{"compound": "hafnium zirconate (HfZrO4)", "space_group": "Pc", "system": "N_O-Sr_Hf, polar orthorhombic phase, Hf and Zr in alternate (001) planes, charge 0, spin 1/2, on the O site with 2 Hf and 1 Zr at a mean 2.11 Å, about C1 symmetry, nucleus: Sr with 7 O at 2.34 to 2.93 Å and 1 N at 2.70 Å, part of the defect, 2.7 Å from the atom with the most spin", "method": "DD-PBE0 on HSE06 geometries", "remark": "the isotropic part lacks core polarization", "isotropic hyperfine interaction constant A_iso for ⁸⁷Sr [MHz]": 0.64, "⁸⁷Sr anisotropic hyperfine coupling b (A∥ = a + 2b) [MHz]": -0.32}